Simulation summary

When the reaction MoCl5 → MoCl4* + Cl* at a full inhibitor layer of butylphosphonic acid (bound by BuPO3H2 + OH* → PC4H10O3* + H2O; 3.4 per nm²) on amorphous TiO2 with 4.1 OH per nm² (1.46 nm² cell) is calculated with r²SCAN+rVV10 (remark: an unconfirmed saddle; one patch of a glass that a learned potential made), the q_Bader of the reacting Ti atom at the transition state is 2.34 e, the q_Bader of the reacting O atom at the transition state is -1.03 e, the q_Bader of the reacting Mo atom at the transition state is 2.09 e and the q_Bader of the reacting Cl atom at the transition state is -0.38 e.
When the reaction CHO2* → CHO* + O* at a full inhibitor layer of HCOOH (bound by HCOOH → CHO2* + ½ H2; 5.6 per nm²) on bare TiN(100) (1.78 nm² cell) is calculated with r²SCAN+rVV10, the q_Bader of the reacting Ti atom at the transition state is 1.90 e, the q_Bader of the reacting C atom at the transition state is 0.72 e and the q_Bader of the reacting O atom at the transition state is -0.90 e.